First-principles data

We ran RPBE+D3 on monoclinic ordered Al0.375In0.375Ga0.25P0.25As0.75 in Pm, monoclinic (remark: doubtful: it includes the strain energy of another functional's geometry) and found that its energy of mixing from In3GaPAs3 and Al3GaPAs3 in the Pm structure is 8.181 meV/atom.